1. orthorhombic InZnAsTe [Pmn21]: HSE magnetic moment 0.00 μ_B/atom
2. portlandite CaO2H2: r2SCAN+rVV10 E_f -2.05 eV/atom; vs measured: formation enthalpy = -235.8 kcal/mol (portlandite, 298 K)
3. monoclinic ZnAg2GeSe2S2 [C2]: r2SCAN+rVV10 density ρ 5.28 g/cc, ΔE vs. competing phases 42 meV/atom, energy of cohesion 3.34 eV/atom
4. PrTaO4 [P21/c]: r²SCAN compression modulus 150 GPa
5. monoclinic RuDy2Ge2 [C2/m]: r²SCAN (remark: 4f levels left out) calculated band gap 0.00 eV
6. rhombohedral Ga2Ta5C3 [R-3m]: r²SCAN magnetic moment 0.00 μ_B/atom
7. tetragonal ScPr2Si2(221) slab [P4/mbm]: r²SCAN surface formation energy 1.26 J/m²
8. tetragonal Mn2K3F7 [I4/mmm]: r2SCAN+U+rVV10 shear modulus 26 GPa, tensile modulus 67 GPa
9. ThB2C [R-3m], (01-12) surface: GGA-PBEsol surface formation energy 1.83 J/m²
10. orthorhombic CrUC2(110) slab [Pnma]: r²SCAN electron work function 3.55 eV
11. triclinic Fe8Co3ZnO16 [P1]: r²SCAN magnetic moment 0.68 μ_B/atom
12. orthorhombic Ta2O5(110) slab [Pmmn]: r²SCAN surface formation energy 0.77 J/m²
13. cubic BiIn4As3 [P-43m]: r2SCAN+rVV10 E_f -0.24 eV/atom
14. tetragonal In2Au4La(001) slab [I4/mmm]: r²SCAN electron work function 4.22 eV
15. tetragonal Rb2SbBr5(101) slab [I4mm]: r2SCAN+rVV10 surface formation energy 0.13 J/m²
16. tetragonal SnCrAsO6(100) slab [P42nm]: r2SCAN+U anion-site hydrogen adsorption energy ΔE_ads -0.52 eV
17. MgCdSeS [Pna21]: r²SCAN average volume per atom 25.7 Å^3/atom
18. NaSrYWO6 [F-43m]: HSE calculated direct band gap 3.98 eV, calculated electronic band gap E_g with SOC included 3.87 eV
19. Zr4GaC2 [Cmcm], dilute Si solute: r²SCAN solution energy of Si on the C site -0.12 eV, heat of solution of silicon on the carbon sublattice at the solubility limit 1.72 eV, misfit volume of substitutional silicon on the carbon sublattice 14.5 Å3
20. monoclinic TaTe2 [C2/m]: optB86b-vdW E_f -0.35 eV/atom
21. α-Na3PS4: the study of doping limits (r2SCAN, against HSE06's band edges) n-type doping limit below the conduction band minimum 1.10 eV
22. Ruddlesden-Popper Ti2Ca3O7: HSE average volume per atom 11.8 Å^3/atom
23. orthorhombic In2Mg3Ge3 [Pnma]: GGA-PBEsol average volume per atom 22.2 Å^3/atom
24. Fe2Ir [I4/mmm]: r²SCAN weighted surface energy γ̄ (Wulff shape) 2.60 J/m², equilibrium crystal shape (ECS) flatness 1, elongation of the Wulff polyhedron 1, degree of sphericity of the equilibrium crystal habit 0.96, formation energy ΔE_f for a 5 nm crystallite 0.097 eV/atom